First-principles data

Q: What does rev-vdW-DF2 give for N$_{2}$H$_{4}$ on the (321) surface of molybdenum precovered with 2.7 CH$_{2}$CHCH$_{2}$ species per nm² (simulation cell of 1.11 nm² in the surface plane) (remark: this method missed its lab check on clean surfaces; the layer rearranges into a higher form than its reference, and a lower one may exist)?
A: The adsorbate binding energy (negative = attractive) is -1.37 eV and the change in adsorption energy relative to the clean surface (positive = weaker binding) is 0.51 eV.

Q: What does rev-vdW-DF2 on r²SCAN+rVV10 geometries give for the reaction W-O + HCl → W-Cl + H-O of one molecule with one W-O bond in vitreous WO$_{3}$ (lowest obtained in a survey of bonds of the same type) (remark: the same calculation in r2SCAN+rVV10 missed its lab check on reaction energies; a learned potential made the glass; its cells are open ones, with large voids; the search is unsure in glasses with a metal)?
A: The overall reaction energy from the free gas molecule and guest-free glass to the product (negative if downhill) is -1.15 eV.

Q: What does r2SCAN give for the (Si$_{\mathrm{C}}$ + N$_{\mathrm{i}}$) complex in 4H-silicon carbide (4H polytype, charge +1, C1 symmetry, atom: the defect's Si, with 1 N, 2 C and 3 Si as neighbours)?
A: The Einstein wavenumber ν̃_E in the stiffest direction with the remaining atoms held fixed is 607 1/cm, the Einstein wavenumber along the intermediate principal axis (all other atoms fixed) is 537 1/cm and the Einstein wavenumber along the softest principal axis (all other atoms fixed) is 352 1/cm.

Task: estimate the HSE06 on HSE06+D3(BJ) geometries result for a Mo atom (bonded to 5 S at 2.35 to 2.39 Å; 2.4 Å from the defect's centre; 3.0 Å into the monolayer MoS2 from the other interface) at an S vacancy (charge -1; spin moment 1 μB; 1.5 Å into the monolayer MoS2 from the interface) in a stack of amorphous SiO2 on monolayer MoS2 (remark: one small model of the interface; includes a wider rearrangement of the stack; atoms move off their sites).
Answer: IAO-derived net atomic charge q(Mo) in the ground state 0.34 e

Q: What does DD-RSH-CAM give for interstitial Pt in Al7BN8 [Cm] (an ordered alloy) (remark: a lower state may be missing; spin-orbit coupling matters here, and is left out; less sure for a partly filled d or f shell; a charge may not be stable; the carriers may be the host's own; this method missed its lab check)?
A: The E(2-/4-) - E$_{VBM}$ is 5.69 eV and the E$_{CBM}$ - E(2-/4-) is 0.21 eV.

Q: What does RPBE ΔSCF on r²SCAN+rVV10 geometries give for a Cl atom (bonded to Ti of the surface; accepting an H bond from N; one of 2 alike) of reacted Cl2 (split into 2 × Cl (on Ti)) on (111) surface of TiN with a full NH overlayer where the next nitrogen layer would lie (coverage 1.08 × 10¹⁴ cm⁻²) (remark: its lab check passed, but had no case like this; an idealized termination; other products may be lower)?
A: The binding energy of the Cl 2p3/2 photoemission line (zero at the Fermi level, calibrated using one measured line) is 198.00 eV.

Task: estimate the RPBE//rev-vdW-DF2 result for ZrF2 adsorbed on Si-terminated ZrSi2(021) (axes c < a < b) (remark: the same calculation in rev-vdW-DF2 missed its lab check).
Answer: formation energy relative to Zr(s), HF(g) and H$_{2}$(g) -4.08 eV

Q: What does rev-vdW-DF2 give for an ordered monolayer of the carboxylic acid C12H22O2 (R-COOH → RCOO* + H*, R = undec-10-enyl, H* on a surface anion) on unmodified AlN (10$\bar{1}$0) surface (molecules packed at 2.59 per nm², 2 to a cell) (remark: not checked against measurements)?
A: The energy change per molecule on reaction of the gas with the uncoated surface (negative if energy is released) is -5.26 eV and the ΔE$_{rxn}$ per unit area (vs uncoated surface + gas, negative if exothermic) is -13.6 eV/nm².

Task: estimate the PBEsol (partly with r²SCAN force constants) + T-matrix and Boltzmann transport result for interstitial Fe in wurtzite GaN [P63mc] (charge +1, 3 unpaired electrons, no free-carrier scattering, 1e20 defects/cm³, averaged over directions) (remark: the same calculation in r2SCAN missed its lab check on dopants that give free carriers; the defect's scattering is probably a little low; leaves out scattering by the defect's spin or reorientation).
Answer: lattice thermal conductivity κ$_{L}$ at 200 K 123 W m-1 K-1, lattice thermal conductivity κ$_{L}$ at 400 K 70.7 W m-1 K-1 and lattice thermal conductivity κ$_{L}$ at 600 K 52.1 W m-1 K-1

Task: estimate the r²SCAN+rVV10 result for a gain peak (mostly the O-H stretch of weakly hydrogen-bonded OH bonded to Si) in the infrared difference spectrum (after less before, reacting groups only, field normal to the surface, 20 cm-1 line width) of the step O-SiMe3* + GaMe3 → O-GaMe2* + SiMe4 (earlier: SiMe3(NMe2) binds at O-H and loses NMe2 as HNMe2) on hydroxylated (101) face of α-cristobalite SiO$_{2}$ with 4.9 OH nm⁻² present as single silanols (lateral cell size 1.6 nm²) (remark: such values missed their lab check in r2SCAN+rVV10; the product may have lower forms).
Answer: harmonic frequency ω 3646 1/cm

Task: estimate the PBEsol result for Sr/Mo-codoped ZrO$_{2}$ in the antipolar Pbca phase, 6.25 cation% Sr and 6.25 cation% Mo (fully relaxed, single Zr$_{28}$Sr$_{2}$Mo$_{2}$O$_{64}$ SQS) (remark: not checked against measurements).
Answer: energy difference from the polar Pca2_1 phase, E − E(Pca2_1) -6.9 meV per formula unit

Q: What does r²SCAN+rVV10//rev-vdW-DF2 give for CH$_{3}$C* → CH$_{3}$* + C* over the Mo/Si-terminated tetragonal MoSi$_{2}$(110) surface (remark: not checked against measurements)?
A: The reaction energy for separately adsorbed reactants and products is 0.83 eV.

Task: estimate the PBEsol result for the band of the symmetric C-H stretch of CH3 bonded to Si (one mode per cell) at the reacting site after the step SiH3CH3(g) → SiH2CH3* + H* (at the two atoms of one dimer (bare Ge and bare Ge)) on clean Ge(001)-2×1 (2.6 nm² cell) (remark: not checked against measurements; the product may have lower forms; rough, from few k-points).
Answer: in-plane IR intensity per cell (x + y) 4.1 km/mol

Q: What does r2SCAN give for an O vacancy with 2 La in place of 2 Hf beside it near the interface of orthorhombic HfO2(100) on amorphous SiO2 (0.3 Å from interface 1, on the orthorhombic HfO$_{2}$ side) (remark: one site in one model; not checked against measurements)?
A: The passivation reaction energy (negative if exothermic) exchanging atoms with double hcp La and hcp Hf (Fermi level at mid-gap of orthorhombic HfO2) is 0.52 eV.

Q: What does RPBE//rev-vdW-DF2 give for Al(acac)(CH$_{3}$)* → Al(CH$_{3}$)* + acac* (acac = acetylacetonate) over the Al termination of NiAl(100) (acac: acetylacetonate) (remark: this method puts whole depositions too far uphill)?
A: The reaction energy for separately adsorbed reactants and products is -0.17 eV.

Q: What does HSE06 on r²SCAN geometries give for Zn-site Cd at an a-type TED in hexagonal zinc(II) oxide (ZnO) [#186] (Burgers vector 1/3⟨11-20⟩, line along [0001], glide plane (1-100), core structure: 8 ring, one defect per 10.4 Å of line) (remark: not checked against measurements)?
A: The lowest-formation-energy charge state in the dislocation core, E$_{F}$ at midgap is 0.00 e and the thermodynamically stable defect charge state in bulk, midgap Fermi level is 0.00 e.